{"formula": "BaLa2In2S7", "sg": "Pbam", "case": "electrons in the conduction band", "xc": "r2SCAN + spin-orbit coupling", "maximum power factor per unit relaxation time (PF/τ) for Seebeck magnitudes ≥ 100 μV/K at 300 K [×10¹⁰ W/(m K² s)]": 2.1, "maximum power factor per unit relaxation time (PF/τ) for Seebeck magnitudes ≥ 100 μV/K at 600 K [×10¹⁰ W/(m K² s)]": 8.2}
{"formula": "BaYAuSe3", "sg": "Cmcm", "case": "holes", "xc": "HSE06 + spin-orbit coupling", "maximum power factor per unit relaxation time (PF/τ) for Seebeck magnitudes ≥ 100 μV/K at 300 K [×10¹⁰ W/(m K² s)]": 3.1, "maximum power factor per unit relaxation time (PF/τ) for Seebeck magnitudes ≥ 100 μV/K at 600 K [×10¹⁰ W/(m K² s)]": 14}